First-principles data

* the third intermediate in the aqueous cleavage of the Si-O bond of Si(OH)3-OSi(OSiH3)3 (a cluster model of SiO2) by water, 3 further explicit waters, in pure water, associative path; at this point: adduct: B3LYP-D4/C-PCM Si–O distance to the leaving group 1.974 angstrom